Calculated properties

Calculations on NaCl-type ErS with MACE-MPA-0 (machine-learned potential) (remark: not the ground state; without LO-TO splitting) yield a highest zone-center phonon frequency of 242 cm-1.
Calculations on cubic Nb-Sn compound Nb3Sn [Pm-3m, no. 221] ((111) in-plane biaxial strain of -0.5%) with DFT-PBEsol yield a density of states within about 0.2 eV of the Fermi level of 1.020 states/eV per atom.